- monoclinic CoCuS2 (#11): r2SCAN Cu–S nearest-neighbor distance 2.15 Å, Co–S nearest-neighbor distance 2.24 Å
- hexagonal CoFrCl3 (#194): r2SCAN+U+rVV10 Co–Cl nearest-neighbor distance 2.46 Å, Fr–Cl nearest-neighbor distance 3.64 Å
- monoclinic CuCeTeS (#14): r2SCAN Cu–S nearest-neighbor distance 2.29 Å, Cu–Te nearest-neighbor distance 2.63 Å, Ce–S nearest-neighbor distance 2.85 Å
- tetragonal Au3NiSc2 (#99): r2SCAN Sc–Au nearest-neighbor distance 2.70 Å, Ni–Au nearest-neighbor distance 2.73 Å, Sc–Ni nearest-neighbor distance 2.78 Å
- Zr2N (R-3m): r2SCAN Zr–N nearest-neighbor distance 2.26 Å
- rhombohedral Bi2Ru3Zr2 (#160): r2SCAN Ru–Bi nearest-neighbor distance 2.74 Å, Zr–Ru nearest-neighbor distance 2.76 Å
- stishovite (silicon(IV) oxide): r2SCAN Si–O nearest-neighbor distance 1.76 Å
- triclinic Ag2Mg13 (#2): r2SCAN Mg–Ag nearest-neighbor distance 2.83 Å, shortest Mg–Mg distance 2.94 Å
- Sc6CrTe2 (P-62m): r2SCAN Sc–Cr nearest-neighbor distance 2.71 Å, Sc–Te nearest-neighbor distance 2.99 Å
- tetragonal AlPdAu2 (#123): r2SCAN Au–Al nearest-neighbor distance 2.82 Å, Au–Pd nearest-neighbor distance 2.82 Å
- Ti12Sn3Bi (Pmmm): r2SCAN shortest Ti–Ti distance 2.58 Å, Ti–Sn nearest-neighbor distance 2.93 Å, Ti–Bi nearest-neighbor distance 2.96 Å
- hexagonal Sn3Ir2RhSc3 (#189): r2SCAN Rh–Sn nearest-neighbor distance 2.68 Å, Ir–Sn nearest-neighbor distance 2.76 Å, Sc–Ir nearest-neighbor distance 2.87 Å
- Rb2YAcSe4 (P2/m): r2SCAN+rVV10 Y–Se nearest-neighbor distance 2.91 Å, Ac–Se nearest-neighbor distance 3.08 Å, Rb–Se nearest-neighbor distance 3.38 Å
- tetragonal SnAgZr2 (#123): r2SCAN Zr–Ag nearest-neighbor distance 3.08 Å, Zr–Sn nearest-neighbor distance 3.08 Å
- orthorhombic Be5Ni6B (#65): r2SCAN Ni–B nearest-neighbor distance 2.17 Å, Ni–Be nearest-neighbor distance 2.20 Å
- tetragonal Cu3La4Sb8 (#115): r2SCAN+rVV10 Cu–Sb nearest-neighbor distance 2.55 Å, shortest Sb–Sb distance 3.10 Å, La–Cu nearest-neighbor distance 3.22 Å, La–Sb nearest-neighbor distance 3.27 Å